Calculated properties

r²SCAN+rVV10 gives NiMnF8 (C2/m) a density of 3.95 g/cm³, an energy above competing phases of 38 meV/atom and a cohesive energy of 3.62 eV/atom.
vdW-DF-cx predicts that Bi26ThSe19S3 (R3) has a density of 8.31 g/cm³, an energy above competing phases of 48 meV/atom and a states at Fermi level of 0.20 per eV per atom.
Experiment gives Na6Mg(SO4)4 (vanthoffite, P21/c) a density of 2.69 g/cm³. r²SCAN+rVV10 predicts that Na6Mg(SO4)4 (P1) has a density of 2.75 g/cm³ and a cohesive energy of 4.47 eV/atom.
r2SCAN gives AgPH2S (P41) a density of 3.10 g/cm³ and a cohesive energy of 2.86 eV/atom.
r2SCAN gives Co4Ni5Al (Cmmm) a density of 8.56 g/cm³, an energy above competing phases of 27 meV/atom, a cohesive energy of 4.71 eV/atom and a states at Fermi level of 0.66 per eV per atom.
r2SCAN gives Ba3SrZr2Nb2O12 (R-3) a density of 5.90 g/cm³, an energy above competing phases of 104 meV/atom and a cohesive energy of 6.56 eV/atom.
r2SCAN predicts that HgZn3Si4As8 (P2221) has a density of 5.21 g/cm³, an energy above competing phases of 18 meV/atom and a cohesive energy of 3.12 eV/atom.
r2SCAN predicts that Zr2NiAl3 (R-3m) has a density of 5.37 g/cm³, an energy above competing phases of 8 meV/atom, a cohesive energy of 5.10 eV/atom and a states at Fermi level of 0.27 per eV per atom.